[r2SCAN meta-GGA] the interface of In0.5Ga0.5As on InP(001): valence band discontinuity ΔEv (positive if higher in In0.5Ga0.5As) = 0.36 eV, conduction band discontinuity ΔEc (positive if higher in In0.5Ga0.5As) = -0.40 eV